PBEsol ΔSCF on r2SCAN+rVV10 geometries gives a surface F atom (bonded to Hf; 0.5 Å below the adsorbate-free surface's top heavy atom) beside intact adsorbed H2O2 on HfO<sub>2</sub>(-111) (monoclinic, fluorinated, F coverage 18.3 nm⁻²) (adsorbate coverage of 0.76 per nm²) (remark: its lab check passed, but had no case like this; the surface is metastable, as it has a lower form; a bond of the surface opens) a BE(F 1s) relative to E<sub>vac</sub> of the surface prior to adsorption (single-line experimental calibration) of 691.07 eV.